Q: What does binary-encounter-Bethe (BEB) theory on G0W0 levels//ωB97X-D3(BJ) give for gaseous Zn(MeCp)2 (name: bis(methylcyclopentadienyl)zinc) (remark: not checked against measurements)?
A: The electron-impact TICS at 8 eV is 0.0982 Å², the electron-impact TICS at 10 eV is 1.36 Å², the electron-impact TICS at 12 eV is 2.87 Å², the electron-impact TICS at 15 eV is 6.36 Å², the electron-impact TICS at 20 eV is 13.1 Å² and the electron-impact TICS at 30 eV is 22.9 Å².